Computed values

compound & system & method & remark & result \\
\hline
Pca2₁ HfO$_{2}$ with an uncompensated oxygen-vacancy concentration of 3.12% of the O sublattice & (001) film at 0% biaxial strain, Hf32O62 cell, lowest unconstrained path found for polarization reversal in 32 formula units & LDA & not checked against measurements; a path that begins at a vacancy wasn't tried & switching barrier 38.1 meV per formula unit \\
polar orthorhombic (Pca21) ZrO2 with Ga on 6.25% of the cation sites and compensating vacancies on 1.56% of the O sites & stress-free, one quasi-random Zr30Ga2O63 cell, uniform polarization reversal with the polar and spacer layers swapping roles & PBEsol & not checked against measurements & switching barrier 30.1 meV per formula unit; energy of the reversed state relative to the start, with the dopants left in place 21.6 meV per formula unit; spontaneous polarization (half the charge switched along c) 44.7 μC/cm² \\
polar orthorhombic ZrO$_{2}$ (space group 29) with cation-site Sc at 6.25% and compensating O vacancies on 1.56% of the O sublattice & film orientation (111), biaxial strain -2%, one Zr$_{30}$Sc$_{2}$O$_{63}$ SQS, switching path: uniform, via Pbcm, oxygen through the cation planes & HSE06 on r²SCAN+rVV10 geometries & not checked against measurements & switching barrier 151.3 meV per formula unit \\
polar orthorhombic ZrO$_{2}$ (space group 29) with cation-site Sr at 3.12% and compensating O vacancies on 1.56% of the O sublattice & film orientation (111), biaxial strain 0%, one Zr$_{31}$SrO$_{63}$ SQS, switching path: uniform, via Pbcm, oxygen through the cation planes & LDA & not checked against measurements & switching barrier 132.5 meV per formula unit; energy of the reversed state relative to the start, with the dopants left in place -0.1 meV per formula unit; spontaneous polarization (half the charge switched along c) 64.6 μC/cm² \\
wurtzite AlN doped with 16.7% Y on the cation sites & zero external stress, single Al$_{40}$Y$_{8}$N$_{48}$ SQS cell, lowest-lying free (unconstrained) switching path found, 48-f.u. cell & r²SCAN & not checked against measurements & switching barrier 60.0 meV per formula unit \\
wurtzite AlN doped with 8.33% In on the cation sites & (0001) film, ε$_{xx}$ = ε$_{yy}$ = 0%, single SQS cell (Al$_{44}$In$_{4}$N$_{48}$), lowest unconstrained switching pathway found, 48 f.u. switched & r²SCAN & not checked against measurements & switching barrier 89.3 meV per formula unit \\
polar orthorhombic ZrO$_{2}$ (space group 29) with cation-site Cr at 6.25% and compensating O vacancies on 1.56% of the O sublattice & at zero stress, one Zr$_{30}$Cr$_{2}$O$_{63}$ SQS realization, spatially uniform switching, roles of polar and spacer layers exchanged & PBEsol & not checked against measurements & switching barrier 34.8 meV per formula unit; energy of the reversed state relative to the start, with the dopants left in place 16.0 meV per formula unit; spontaneous polarization (half the charge switched along c) 46.8 μC/cm² \\
polar orthorhombic ZrO$_{2}$ (space group 29) with cation-site Mn at 3.12% and compensating O vacancies on 1.56% of the O sublattice & stress-free, one Zr$_{31}$MnO$_{63}$ SQS, homogeneous ferroelectric reversal, oxygen shifting across the cation planes via the Pbcm phase & HSE06 on r²SCAN+rVV10 geometries & not checked against measurements & switching barrier 157.7 meV per formula unit \\
titanium-doped ZrO$_{2}$ in the polar Pca2_1 phase, Ti on 6.25% of cation sites & uniform switching through the tetragonal structure, (111) film, ε$_{biax}$ = -3%, one quasirandom Zr$_{30}$Ti$_{2}$O$_{64}$ cell & r²SCAN & not checked against measurements & switching barrier 18.3 meV per formula unit; energy of the reversed state relative to the start, with the dopants left in place -5.8 meV per formula unit; spontaneous polarization (half the charge switched along c) 56.3 μC/cm² \\
wurtzite AlN doped with 8.33% Sc on the cation sites & (0001) film, ε$_{xx}$ = ε$_{yy}$ = +1%, single SQS cell (Al$_{44}$Sc$_{4}$N$_{48}$), lowest unconstrained switching pathway found, 48 f.u. switched & PBEsol & not checked against measurements & switching barrier 77.8 meV per formula unit \\
wurtzite Al$_{0.75}$Sc$_{0.25}$N doped with 8.33% La on the cation sites & (0001) layer under equibiaxial strain of +3%, one Al$_{32}$Sc$_{12}$La$_{4}$N$_{48}$ special quasi-random cell, domain-wall-free polarity inversion through the h-BN-like layered structure & r²SCAN & not checked against measurements & switching barrier 184.5 meV per formula unit; energy of the reversed state relative to the start, with the dopants left in place 24.6 meV per formula unit; spontaneous polarization (half the charge switched along c) 93.6 μC/cm² \\
polar orthorhombic (Pca21) ZrO2 with B on 6.25% of the cation sites and compensating vacancies on 1.56% of the O sites & stress-free, one quasi-random Zr30B2O63 cell, uniform polarization reversal with oxygen crossing the cation planes, through Pbcm & r²SCAN+rVV10 & not checked against measurements & switching barrier 106.0 meV per formula unit; energy of the reversed state relative to the start, with the dopants left in place 13.2 meV per formula unit; spontaneous polarization (half the charge switched along c) 62.5 μC/cm² \\